Calculated properties

PBEsol run on ScIrCoGe (space group No. 216), at a pressure of 15 GPa finished: density of states within about 0.2 eV of the Fermi energy = 0.356 states/eV per atom, avg. Fermi velocity v_F = 3.977 10⁵ m/s, spin polarisation near the Fermi level = 67.89 %, highest spin magnetic moment among all atomic sites = 0.903 μB
TM run on Nb₆Si₂BC (space group No. 12), with the lattice vectors of Zr₆Si₂BC finished: density of states within about 0.2 eV of the Fermi energy = 0.548 states/eV per atom
r2SCAN+D3(BJ) run on VClBr3 (space group Pmn21), at 0.5 GPa (remark: doubtful: the run may have ended in a false, metastable or unconverged electronic or spin state) finished: density of states within about 0.2 eV of the Fermi energy = 0.894 states/eV per atom, highest spin magnetic moment among all atomic sites = 1.127 μB
HSE06 run on TaCrGe (space group No. 189) finished: density of states within about 0.2 eV of the Fermi energy = 0.421 states/eV per atom